Simulation summary

| compound | space group | functional | result |
|---|---|---|---|
| In4Ga2P5As | No. 156 | GFN1-xTB (tight binding) | lowest zone-center optical phonon frequency (negative if imaginary) 26.67 cm^-1 |
| IrCoIn2 | No. 123 | DFT (r2SCAN) | E_form 0.0 eV atom⁻¹ |